DFT results

## YGa4 [P21/m, no. 11]
HSE06 results
formation energy: -0.48 eV/atom